DFT results

HSE06 on r2SCAN geometries run on amorphous In-Zn oxide (In:Zn = 1:5), In atom (bonded to 5 O; 3.11 Å from the defect) at an O vacancy (charge +2; the missing O was bonded to 1 In and 3 Zn; nearest metals Zn at 2.4 Å, Zn at 2.5 Å, Zn at 2.7 Å, Zn at 3.1 Å and In at 3.1 Å) (remark: such values missed their lab check, which had only other elements; a learned potential made the glass; includes a lasting rearrangement of the glass) finished: quadrupole coupling C_Q of ¹¹⁵In = 476 MHz